DFT results

According to PET-OMat-S+D3(BJ) (machine-learned potential), GaInS3 (Cmc21) ((010) biaxial strain, ε = +0.75%) has an energy relative to the unstrained cell of 1.006 meV/atom and a mean in-plane stress, positive in tension of 0.951 GPa.